Calculated properties

SiBrI3 adsorbed on Si-terminated Mo5Si3(110); optB88-vdW//rev-vdW-DF2 (remark: the same calculation in rev-vdW-DF2 missed its lab check); adsorption energy ΔE_ads (exothermic negative): -2.56 eV; E_f (vs. HBr(g), SiH4(g), HI(g), H2(g)): -5.37 eV
anatase TiO2 (I4_1/amd), Ca on the Ti site; DD-RSH-CAM (remark: this charge state isn't settled); Ca–O nearest-neighbour bond length for charge +2: 2.12 Å; Δr(Ca) from the lattice site, q = +2: 0.04 Å
In-Ga-O in the amorphous phase (In:Ga at. ratio 1:2), Ga atom (bonded to 5 O; 3.50 Å from the defect) at interstitial H (charge -1; as H on metal; nearest metals Ga at 1.7 Å, In at 1.9 Å, In at 2.4 Å, Ga at 2.9 Å and Ga at 3.4 Å); HSE06 on r2SCAN geometries (remark: such values missed their lab check; a learned potential made the glass; usually not the lowest form at this charge); nuclear quadrupole coupling constant C_Q of ⁷¹Ga: 13.5 MHz
tetragonal PbTiO3, Cd on the Pb site; r2SCAN with HSE06 band edges; stable dopant charge state q (the only one): 0.00 e
Zn2SnO4 (P4_122), H interstitial; DFT (r2SCAN); QTAIM charge of the H atom with the defect in the +1 charge state: 0.60 e
protonolysis channel of the gas-phase In(CH3)3 + (CH3)3CNH2 reaction leading to In((CH3)3CNH)(CH3)2 + CH4; ωB97M-V//ωB97X-D3(BJ); enthalpy of reaction at 298 K: -46.2 kJ mol⁻¹; reaction Gibbs energy ΔrG at 100 °C and 1 bar: -30.9 kJ mol⁻¹; reaction Gibbs energy ΔrG at 200 °C and 1 bar: -26.5 kJ mol⁻¹; reaction Gibbs energy ΔrG at 300 °C and 1 bar: -22.0 kJ mol⁻¹; reaction Gibbs energy ΔrG at 400 °C and 1 bar: -17.5 kJ mol⁻¹
In-Ga-O in the amorphous phase (In:Ga at. ratio 2:1), O atom (bonded to 3 In; to 3 In and 1 Ga without the defect; 2.35 Å from the defect) at an O vacancy (charge +2; the missing O was bonded to 2 In and 1 Ga; nearest metals Ga at 2.0 Å, In at 2.2 Å, In at 2.6 Å, In at 3.0 Å and Ga at 3.4 Å); DFT (r2SCAN) (remark: not checked against measurements; a learned potential made the glass; without the cell's charged background, about 0.2 eV higher per unit of positive charge; with the core hole its sign may differ); initial-state ΔBE(O 1s) vs. the O mean in the defect-free film: 0.05 eV; ΔEB(O 1s, initial state) with respect to the same site in the defect-free cell: 0.23 eV
the gas-phase protolysis WO(NH2)3Cl + NH3 → WO(NH2)4 + HCl; r2SCAN-D4//ωB97X-D3(BJ) (remark: the same calculation in ωB97M-V missed its lab check on transition metals' reaction enthalpies); enthalpy of reaction at 298 K: 97.6 kJ mol⁻¹
neodymium-doped ZrO2 in the polar Pca2_1 phase, Nd on 6.25% of cation sites with compensating V_O on 1.56% of O sites, film orientation (001), biaxial strain -2%, one Zr30Nd2O63 SQS, switching path: uniform, via tetragonal; DFT-PBEsol (remark: the same calculation in r2SCAN+rVV10 missed its lab check; real films switch at far lower fields); theoretical intrinsic coercivity from the steepest slope of the polarization-reversal path, forward: 7.5 MV/cm; backward intrinsic coercive field (maximum-slope estimate from the switching path): 3.9 MV/cm
Ga-Zn-O in the amorphous phase (Ga:Zn at. ratio 2:1), Ga atom (neighbours O at 1.82, 1.86 and 1.87 Å; nearest metal Ga at 2.80 Å; 1.78 Å from the defect) at an O vacancy with one H 3.6 Å away (charge 0; as H on metal; the missing O was bonded to 2 Ga and 1 Zn; the metals nearest to the vacant site are Ga at 1.6 Å, Ga at 1.8 Å, Zn at 2.1 Å, Ga at 3.2 Å and Ga at 3.3 Å); LAK on r2SCAN geometries (remark: a learned potential made the glass; this form is never the stable one in HSE06); s contribution to the local spin moment in the PAW sphere: 0.042 electrons; α minus β p-electron population in the atom's PAW sphere: 0.068 electrons; d contribution to the atomic spin moment inside the PAW sphere: 0.016 electrons
wurtzite AlN, Li on the Al site next to a H interstitial, charge +1, spin 1, about Cs symmetry, nucleus: Al with 4 N at 1.86 to 1.94 Å and 1 Li at 2.54 Å, 1.94 Å from the atom with the most spin, mean of 2 alike; PBEsol on HSE06 geometries (remark: the ground state is unsure); e²qQ/h of ²⁷Al: 7.26 MHz; Voronoi spin population of the atom: 0.003 electrons
the aqueous cleavage of the Si-N bond of Si(OH)F2-NHSiH3 (a cluster model of silicon nitride) by H3PO4 with H3O⁺, 3 further explicit waters, etchant at 1 mol/L, its parts already together, associative path; LC-ωPBE-D3(BJ)/SMD//B3LYP-D4 (remark: this method missed its lab check; the change with temperature is unreliable; ωB97M-V's Si-N barriers are far below those from measured etch rates); log10 k (Eyring, per bond, k in s⁻¹, 80 °C, 1 M preassociated etchant): 2.9; log10 k (Eyring, per bond, k in s⁻¹, 160 °C, 1 M preassociated etchant): 2.8
OH-terminated α-cristobalite SiO2(101) with 4.9 single Si-OH groups per nm², band of the antisymmetric C-H stretch of CH3 bonded to Si (6 modes per cell) at the reacting site before the step O-SiMe3* + [AlMe2(OiPr)]2 → O-Al2Me3(OiPr)2* + SiMe4 (earlier: SiMe3(NMe2) binds at O-H and loses NMe2 as HNMe2), in-plane cell area of 1.6 nm²; DFT-PBEsol; average bond length for the stretching mode: 1.104 Å
amorphous SiO2 capped with amorphous HfO2, O atom (bonded to 1 Si at 1.66 Å and 2 Hf at 2.01 to 2.36 Å; 5.2 Å from the defect's centre; 1.1 Å into the amorphous HfO2 from the interface) at an O vacancy with added H (charge +3; 0.9 Å into the amorphous HfO2 from the interface) in a stack; hybrid DFT (HSE06) (remark: one small model of the interface; includes a wider rearrangement of the stack; atoms move off their sites; the passivant doesn't stay bonded at the defect); oxygen partial atomic charge (IAO scheme, ground state): -0.82 e
Ge-doped cubic BN (F-43m) with 3.12% of the B sites substituted (2.7×10²¹ cm⁻³), periodically repeated neutral dopants, lattice constants fixed at the undoped r2SCAN values, no SOC; LAK on r2SCAN geometries (remark: the same calculation in HSE06 missed its lab check); m*_opt (undoped host, rigid bands, same electron concentration): 0.450 m0; unscreened intraband plasma energy ħω_p of the dopant-free host with the Fermi level rigidly shifted to the same electron density: 2.85 eV
non-crystalline InGaZnO4, In atom (neighbours O at 2.09, 2.09, 2.11, 2.15 and 2.29 Å; nearest metal Zn at 3.10 Å; 4.93 Å from the defect) at an O vacancy holding one H (charge 0; as H on metal; the missing O was bonded to 3 In; nearest metals In at 2.0 Å, In at 2.2 Å, In at 2.3 Å, Zn at 3.1 Å and In at 3.1 Å); LAK on r2SCAN geometries (remark: not checked against measurements; a learned potential made the glass; the structure isn't a minimum in HSE06; it may ionize in a larger cell; the isotropic part lacks core polarization; this form is never the stable one in HSE06); isotropic hyperfine constant A_iso of ¹¹⁵In: 75.0 MHz; ¹¹⁵In hyperfine coupling tensor principal component (smallest in magnitude): 74.0 MHz; intermediate-magnitude principal value of the ¹¹⁵In hyperfine tensor: 75.0 MHz; principal hyperfine parameter Aii of ¹¹⁵In (largest in magnitude): 77.0 MHz
a-InGaZnO (In:Ga:Zn = 3:2:1), O atom (bonded to 1 In, 1 Ga and 1 Zn; 3.38 Å from the defect) at an O vacancy (charge +2; the missing O was bonded to 1 In, 1 Ga and 1 Zn; nearest metals Ga at 2.1 Å, Zn at 2.1 Å, In at 2.2 Å, Ga at 3.1 Å and Ga at 3.3 Å); DFT (r2SCAN) (remark: not checked against measurements; a learned potential made the glass; without the cell's charged background, about 0.2 eV higher per unit of positive charge; with the core hole its sign may differ); initial-state ΔBE(O 1s) vs. the O mean in the defect-free film: 0.38 eV; ΔEB(O 1s, initial state) with respect to the same site in the defect-free cell: -0.01 eV
4H-SiC (P6_3mc), F on the C site next to Ge on the Si site, 4H polytype, charge 0, spin 1/2, on the hexagonal site of Si and the quasi-cubic site of C, about C1 symmetry, nucleus: Si with 4 C at 1.86 to 1.89 Å, 3.33 Å from the atom with the most spin; DD-PBE0 on HSE06 geometries (remark: the isotropic part lacks core polarization); isotropic hyperfine interaction with the ²⁹Si nucleus: -42.3 MHz; b(²⁹Si) (A∥ = a + 2b): -3.51 MHz
NiSi (Pnma), randomly distributed substitutional Ti on Ni sites, 12% of Ni sites, equivalent to 6.2 per 100 total lattice sites; DFT-PBEsol (remark: a cell changed shape, which a film might not allow); shortest Ti–Ti distance: 2.52 Å; minimum interatomic distance r_min for Ti-Ni pairs: 2.53 Å; minimum interatomic distance r_min for Ti-Si pairs: 2.38 Å; shortest Ni–Ni distance: 2.46 Å; minimum interatomic distance r_min for Ni-Si pairs: 2.21 Å; shortest Si–Si distance: 2.38 Å
TiN(100) with each replaced N exchanged for 2 O, 5.6 per nm², starting from the bare surface, recoil ejection of TiO from the surface, collective outward-normal kick to TiO including bridging ligands, 3 Ti-N, 2 Ti-O and 1 O-Ti surface bonds, Ti 1.77 Å below the highest atom, 0.71 nm² cell, 0 K; DFT (r2SCAN); mean Bader charge ⟨q_N⟩ of its bonding partners before the recoil: -1.69 e; mean Bader charge ⟨q_O⟩ of its bonding partners before the recoil: -1.28 e; mean Bader charge ⟨q_Ti⟩ of its bonding partners before the recoil: 2.13 e
rock-salt MgO, Sc on the Mg site next to a H interstitial, charge 0, C3v symmetry, local vibrational mode: the 2nd highest of 2, 2-fold degenerate; DFT (r2SCAN); vibrational frequency in the harmonic approximation: 1601 cm⁻¹; harmonic frequency with the defect's H replaced by D: 1154 cm⁻¹
ZrB2 (P6/mmm), interstitial Ga diffusion; RPBE on r2SCAN geometries (remark: not checked against measurements; a lower path may be missing); migration barrier in all three dimensions: 4.57 eV
HfO2/SiO2 gate stack on Si0.75Ge0.25(001) biaxially strained to Si, O atom (bonded to 2 Si at 1.63 to 1.64 Å with an angle of 143°; 4.3 Å from the defect's centre; 0.6 Å into the amorphous SiO2 from the Si0.75Ge0.25/SiO2 interface at the channel's upper face) at a Si vacancy with added H (charge 0; spin moment 1 μB; 2.7 Å into the Si0.75Ge0.25 from the Si0.75Ge0.25/SiO2 interface at the channel's upper face) in a stack; PBEsol ΔSCF on HSE06 geometries (remark: atoms' shifts narrowly missed their lab check; one small model of the interface; the alloy is an ordered stand-in); O 1s initial-state shift relative to the mean line in the amorphous SiO2 atop the channel, without the defect: -0.09 eV; final-state contribution to the O 1s core-level shift, referenced to the mean line in the defect-free amorphous SiO2 on the channel's upper face: -0.59 eV
exchange reaction VOCl3(g) + SiH2I2(g) → VOCl2I(g) + SiH2ClI(g); transition-state theory with Eckart tunneling on r2SCAN-D4//ωB97X-D3(BJ) (remark: not checked against measurements); log10 k at 100 °C (high-pressure limit, k in cm³ molecule⁻¹ s⁻¹): -29.0; log10 k at 200 °C (high-pressure limit, k in cm³ molecule⁻¹ s⁻¹): -26.2; log10 k at 300 °C (high-pressure limit, k in cm³ molecule⁻¹ s⁻¹): -24.3; log10 k at 400 °C (high-pressure limit, k in cm³ molecule⁻¹ s⁻¹): -22.9
SiO2 on Si(001), Si atom (bonded to 4 O at 1.60 to 1.63 Å; bonded to the added O; 3.1 Å into the amorphous SiO2 from the interface) at a Si dangling bond (backed by three O) with added OH (charge 0; 2.6 Å into the amorphous SiO2 from the interface) in a stack; HSE06 ΔSCF (remark: atoms' shifts narrowly missed their lab check; one small model of the interface; the frozen core made Si's shifts 12% too large in test molecules); Si 2p chemical shift relative to the same atom in the absence of the defect: 0.53 eV
a-InGaZnO (In:Ga:Zn = 2:1:2), O atom (bonded to 1 In and 2 Ga; 2.79 Å from the defect) at two interstitial H from a split H2 (charge 0; as one H on metal and a hydroxyl; the metals nearest to either H are In at 1.9 Å, Zn at 2.4 Å, Zn at 2.4 Å, Zn at 2.5 Å and Zn at 2.5 Å); DFT (r2SCAN) (remark: such values missed their lab check; a learned potential made the glass; the sign means little, as η is near 1); electric quadrupole coupling constant C_Q of the O-17 nucleus: 4.95 MHz; asymmetry parameter of the nuclear quadrupole interaction: 0.97
HfZrO4 (Pc), Sb on the Hf site, M_tot = 1 μ_B at q = -2, M_tot = 0 μ_B at q = -3, metastable state at q = -2; DD-r2SCAN (remark: one charge is never the lowest (negative U); the same atoms are lower as another defect; the host also self-traps holes; such values missed their lab check); vertical transition energy for radiative hole capture, initial charge state -3: 3.87 eV; Franck-Condon photoionization energy for hole release from charge -2: 6.12 eV
monoclinic ZrO2 (P2_1/c), Nb on the Zr site next to a H interstitial, charge +1, spin 1/2, about C1 symmetry, nucleus: Zr with 7 O at 2.05 to 2.28 Å, 3.43 Å from the atom with the most spin; PBEsol on HSE06 geometries (remark: hardly checked against measurements for such a metal; the isotropic part is numerically unsure by about 3 MHz; the isotropic part lacks core polarization); isotropic ⁹¹Zr HFCC: -4.87 MHz
single interstitial Bi atom in a-Ru50Ta50, relaxation started from the biggest holes in the network, averaged over sites; DFT (r2SCAN) (remark: a learned potential made the glass); q_Bader(Bi) at the energy minimum: -0.26 e; atomic volume of Bi at its relaxed site from Bader analysis: 21.0 Å^3; magnetic moment of Bi at rest: 0 Bohr magnetons; shortest Bi–X distance (X = any atom), relaxed geometry: 2.65 Å
monoclinic HfO2 (P2_1/c), Ca on the Hf site next to a H interstitial, M_tot = 0 μ_B at q = +1, M_tot = 1 μ_B at q = 0, metastable state at q = 0; hybrid DFT (HSE06) (remark: one charge is never the lowest (negative U); one vibration describes it poorly; from an extrapolated curve; such values missed their lab check); Huang–Rhys factor S for relaxation in charge state +1 from the geometry of charge state 0: 33
zinc-blende GaAs (F-43m), S on the As site next to a Ga-site vacancy, total magnetic moment 1 μB for q = -1 and 0 μB for q = -2; DFT (r2SCAN) (remark: such values missed their lab check); emission FWHM at 0 K for electron capture in charge state -1: 0.11 eV; emission FWHM at 0 K for hole capture in charge state -2: 0.08 eV
Br/Si(111), coverage 7.8 Br nm⁻², adsorbed on the clean 2×2 adatom/rest-atom reconstruction, surface area of 1.53 nm² per cell; rev-vdW-DF2//r2SCAN+rVV10 (remark: a rebuilt layer, which a real surface needn't reach; r2SCAN+rVV10 missed its lab check on level shifts); vacuum level shift relative to the unmodified surface, referenced to the electrostatic potential deep in the slab: 0.58 eV